Computed values

DFT-PBEsol run on 4H-CSi [P63mc, no. 186], boron hopping between interstitial positions, path: the lowest for long-range travel within one plane, charge +3 (remark: a rival form or path lies close; not checked against measurements) finished: lowest principal value of the saddle's elastic dipole less the ground state's orientation average (positive if it expands the crystal) = -0.8 eV, middle principal value of the saddle's elastic dipole less the ground state's orientation average (positive if it expands the crystal) = 5.2 eV, highest principal value of the saddle's elastic dipole less the ground state's orientation average (positive if it expands the crystal) = 9.6 eV
hybrid DFT (HSE06) run on CuAu-I ordered As2GaIn [P-4m2, no. 115], nickel hopping between interstitial positions, an ordered alloy, path: the lowest for long-range travel, charge 0 (remark: a rival form or path lies close; not checked against measurements) finished: lowest principal value of the saddle's elastic dipole less the ground state's orientation average (positive if it expands the crystal) = -1.1 eV, middle principal value of the saddle's elastic dipole less the ground state's orientation average (positive if it expands the crystal) = -0.7 eV, highest principal value of the saddle's elastic dipole less the ground state's orientation average (positive if it expands the crystal) = 0.5 eV
DFT-PBEsol run on GaN, gallium-vacancy-assisted migration of gallium-site zirconium, path: the lowest for long-range travel, charge -2 (remark: a rival form or path lies close; not checked against measurements) finished: lowest principal value of the saddle's elastic dipole less the ground state's orientation average (positive if it expands the crystal) = -3.3 eV, middle principal value of the saddle's elastic dipole less the ground state's orientation average (positive if it expands the crystal) = 0.8 eV, highest principal value of the saddle's elastic dipole less the ground state's orientation average (positive if it expands the crystal) = 15.1 eV
DFT-PBEsol run on ferroelectric orthorhombic HfO2, copper hopping between interstitial positions, path: the lowest for long-range travel along one line, charge +1 (remark: not checked against measurements) finished: lowest principal value of the saddle's elastic dipole less the ground state's orientation average (positive if it expands the crystal) = -3.8 eV, middle principal value of the saddle's elastic dipole less the ground state's orientation average (positive if it expands the crystal) = 1.0 eV, highest principal value of the saddle's elastic dipole less the ground state's orientation average (positive if it expands the crystal) = 13.1 eV
hybrid DFT (HSE06) run on rutile O2Sn, indium hopping between interstitial positions, path: the lowest for long-range travel along one line, charge +3 (remark: a rival form or path lies close; not checked against measurements) finished: lowest principal value of the saddle's elastic dipole less the ground state's orientation average (positive if it expands the crystal) = -0.8 eV, middle principal value of the saddle's elastic dipole less the ground state's orientation average (positive if it expands the crystal) = 0.7 eV, highest principal value of the saddle's elastic dipole less the ground state's orientation average (positive if it expands the crystal) = 0.7 eV
DFT (r2SCAN) run on Cu, hydrogen hopping between interstitial positions, path: the lowest for long-range travel (remark: the same calculation in PBEsol missed its lab check) finished: lowest principal value of the saddle's elastic dipole less the ground state's orientation average (positive if it expands the crystal) = -0.2 eV, middle principal value of the saddle's elastic dipole less the ground state's orientation average (positive if it expands the crystal) = 2.2 eV, highest principal value of the saddle's elastic dipole less the ground state's orientation average (positive if it expands the crystal) = 2.2 eV
hybrid DFT (HSE06) run on OZn, sodium hopping between interstitial positions, path: the lowest for long-range travel within one plane, charge +1 (remark: a rival form or path lies close; not checked against measurements) finished: lowest principal value of the saddle's elastic dipole less the ground state's orientation average (positive if it expands the crystal) = 1.4 eV, middle principal value of the saddle's elastic dipole less the ground state's orientation average (positive if it expands the crystal) = 1.6 eV, highest principal value of the saddle's elastic dipole less the ground state's orientation average (positive if it expands the crystal) = 11.3 eV
DFT-PBEsol run on monoclinic O2Zr, tungsten hopping between interstitial positions, path: the lowest for long-range travel along one line, charge +2 (remark: a rival form or path lies close; not checked against measurements) finished: lowest principal value of the saddle's elastic dipole less the ground state's orientation average (positive if it expands the crystal) = 0.2 eV, middle principal value of the saddle's elastic dipole less the ground state's orientation average (positive if it expands the crystal) = 11.1 eV, highest principal value of the saddle's elastic dipole less the ground state's orientation average (positive if it expands the crystal) = 14.3 eV
DFT (r2SCAN) run on Ge, zinc hopping between interstitial positions, path: the lowest for long-range travel, charge +2 (remark: this method missed its lab check) finished: lowest principal value of the saddle's elastic dipole less the ground state's orientation average (positive if it expands the crystal) = 1.0 eV, middle principal value of the saddle's elastic dipole less the ground state's orientation average (positive if it expands the crystal) = 2.2 eV, highest principal value of the saddle's elastic dipole less the ground state's orientation average (positive if it expands the crystal) = 2.2 eV
DFT (r2SCAN) run on zinc-blende SiGe [F-43m], Zr migration by the interstitial mechanism, an ordered alloy, path: the lowest for long-range travel, charge 0 (remark: a doubtful electronic state; not checked against measurements) finished: lowest principal value of the saddle's elastic dipole less the ground state's orientation average (positive if it expands the crystal) = -2.7 eV, middle principal value of the saddle's elastic dipole less the ground state's orientation average (positive if it expands the crystal) = 4.9 eV, highest principal value of the saddle's elastic dipole less the ground state's orientation average (positive if it expands the crystal) = 16.2 eV
DFT-PBEsol run on α-CaF2, calcium-vacancy-assisted migration of calcium-site copper, path: the lowest for long-range travel, charge -2 (remark: a rival form or path lies close; the supercell may bias an open shell's anisotropy; not checked against measurements) finished: lowest principal value of the saddle's elastic dipole less the ground state's orientation average (positive if it expands the crystal) = -0.8 eV, middle principal value of the saddle's elastic dipole less the ground state's orientation average (positive if it expands the crystal) = 5.2 eV, highest principal value of the saddle's elastic dipole less the ground state's orientation average (positive if it expands the crystal) = 13.3 eV
RPBE run on rock-salt NZr, hydrogen hopping between interstitial positions, path: the lowest for long-range travel (remark: not checked against measurements) finished: lowest principal value of the saddle's elastic dipole less the ground state's orientation average (positive if it expands the crystal) = -2.6 eV, middle principal value of the saddle's elastic dipole less the ground state's orientation average (positive if it expands the crystal) = 4.3 eV, highest principal value of the saddle's elastic dipole less the ground state's orientation average (positive if it expands the crystal) = 8.1 eV